DFT results

DFT-r2SCAN run on tetragonal Ti2NiZn (#123) finished: energy of formation = -0.29 eV/atom
r²SCAN+rVV10 run on monoclinic Ba6Pd2I3Br (#12) finished: mean Bader basin volume (Ba) = 31.6 Å³, mean Bader basin volume (Pd) = 45.5 Å³, mean Bader basin volume (I) = 53.8 Å³, mean Bader basin volume (Br) = 39.9 Å³
DFT-r2SCAN run on rhombohedral Li4Mn3VS8 (#166) finished: nearest neighbours (V–S) = 2.44 Å, nearest neighbours (Mn–S) = 2.46 Å, nearest neighbours (Li–S) = 2.60 Å
DFT-r2SCAN run on Mg3Ni6Si2 (Im-3m) finished: states at the Fermi level per eV per atom of its element (Ni 3d) = 0.50, states at the Fermi level per eV per atom of its element (Si 3p) = 0.36
DFT-r2SCAN run on BaSrCuGeSi2 (Fmmm) finished: unscreened plasma energy of free electrons = 1.66 eV, least unscreened plasma energy over polarisations = 1.25 eV, lowest plasmon = 11.98 eV, sunlight absorbed by an opaque piece = 59 %, daylight through a 10 nm film = 30 %, width of hyperbolic range = 0.00 eV
DFT-r2SCAN run on La2Pd3AuSi4 (P-4m2) finished: field gradient Vzz (La) = 3.14 ×10²¹ V/m², field gradient's asymmetry (La) = 0.29, quadrupole coupling size (La) = 15.6 MHz, highest NQR line (La) = 3.32 MHz
r²SCAN+U run on Sr2CrUO6 (P21/c) finished: electron mass (normal to the ab plane) = 0.73 m_e, electron mass (along a) = 37 m_e, electron mass (along b) = 39 m_e
DFT-r2SCAN run on trigonal BaCaPt2Zn2 (#164) finished: field gradient Vzz (Ba) = -11.8 ×10²¹ V/m², field gradient's asymmetry (Ba) = 0.00, quadrupole coupling size (Ba) = 67.1 MHz, highest NQR line (Ba) = 33.5 MHz, field gradient Vzz (Ca) = -0.46 ×10²¹ V/m², field gradient's asymmetry (Ca) = 0.00